{"compound": "GaMg3N", "space_group": "Pm-3m", "method": "DFT-HSE06", "formation enthalpy [eV per atom]": -0.4}
{"compound": "Ga2Au4YLa5", "space_group": "I4mm", "method": "DFT-PBEsol", "formation enthalpy [eV per atom]": -0.7}
{"compound": "Sc8Zr2ZnHg", "space_group": "I4/mmm", "method": "vdW-DF-cx", "remark": "doubtful: it includes the strain energy of another functional's geometry", "formation enthalpy [eV per atom]": -0.1}
{"compound": "TaTi2Ge6", "space_group": "C222", "method": "r2SCAN+SOC", "formation enthalpy [eV per atom]": -0.3}
{"compound": "Zn2Ba", "space_group": "P6/mmm", "method": "DFT-r2SCAN", "formation enthalpy [eV per atom]": -0.2}
{"compound": "PtPbS3Se", "space_group": "C2/m", "method": "DFT-PBEsol", "formation enthalpy [eV per atom]": -0.2}
{"compound": "AuK2Rb2ICl2", "space_group": "P2/m", "method": "rev-vdW-DF2", "formation enthalpy [eV per atom]": -1.6}
{"compound": "Ag9Li", "space_group": "P4/mmm", "method": "r2SCAN+SOC", "formation enthalpy [eV per atom]": 0.0}
{"compound": "BiSF", "space_group": "P63mc", "method": "DFT-r2SCAN", "formation enthalpy [eV per atom]": -1.3}
{"compound": "TiTaCd2", "space_group": "P4/mmm", "method": "DFT-HSE06", "remark": "doubtful: the cell isn't fully relaxed", "formation enthalpy [eV per atom]": 0.1}
{"compound": "Rh3Cu6InSn2", "space_group": "C2/m", "method": "DFT-HSE06", "formation enthalpy [eV per atom]": -0.3}
{"compound": "ordered In0.8Al0.2P0.8As0.2", "space_group": "Imm2", "method": "DFT-r2SCAN", "formation enthalpy [eV per atom]": -0.4}
{"compound": "MoMgSrCdO6", "space_group": "F-43m", "method": "DFT-HSE06", "formation enthalpy [eV per atom]": -2.1}
{"compound": "ZnSnBr6", "space_group": "R-3", "method": "DFT-PBEsol", "formation enthalpy [eV per atom]": -0.8}
{"compound": "MgCaS2", "space_group": "P4/mmm", "method": "PET-MAD-S 1.6 (machine-learned potential)", "formation enthalpy [eV per atom]": -2.0}
{"compound": "AlCaAsO", "space_group": "P63mc", "method": "AM05", "remark": "doubtful: it includes the strain energy of another functional's geometry", "formation enthalpy [eV per atom]": -1.8}
{"compound": "Cu2OSe", "space_group": "Cc", "method": "r2SCAN+rVV10", "remark": "doubtful: it includes the strain energy of another functional's geometry", "formation enthalpy [eV per atom]": -0.3}
{"compound": "ordered Hg0.5Zn0.5SnTe2", "space_group": "C2/m", "method": "DFT-HSE06", "formation enthalpy [eV per atom]": -0.2}
{"compound": "Ga2InSb3", "space_group": "P63mc", "method": "r2SCAN+SOC", "formation enthalpy [eV per atom]": -0.2}
{"compound": "Bi2HfBa", "space_group": "R-3m", "method": "PET-OMat-S (machine-learned potential)", "formation enthalpy [eV per atom]": -0.4}
{"compound": "V2TiN", "space_group": "P4/nmm", "method": "DFT-PBEsol", "formation enthalpy [eV per atom]": -1.0}
{"compound": "PdNiBa2O6", "space_group": "P-3m1", "method": "DFT-r2SCAN", "formation enthalpy [eV per atom]": -1.8}
{"compound": "LaScOs", "space_group": "P4/nmm", "method": "PET-MAD-S 1.6 (machine-learned potential)", "remark": "doubtful: it relaxed to a cell whose proportions differ from the given one's by over 8%", "formation enthalpy [eV per atom]": -0.2}
{"compound": "Pd3Sc2Mg", "space_group": "P4/mmm", "method": "DFT (LDA)", "formation enthalpy [eV per atom]": -0.9}